Calculated properties

orthorhombic titanium nickel germanide (TiNiGe₂) (No. 31) by DFT (r2SCAN) -> formation energy from the elements -0.30 eV/atom
tetragonal cobalt iridium carbide (Co₂Ir₂C) (No. 123) by PET-OMat-S (machine-learned potential) -> formation energy from the elements 0.38 eV/atom